First-principles data

We ran r2SCAN+rVV10 on C5H8NO3PS (P21/c) and found that its electron band mass is 8.80 m_0.
We ran HSE06 on RbGa3 (I-4m2) and found that its computed Eg^dir is 0.78 eV and its computed E_gap with SO coupling is 0.57 eV.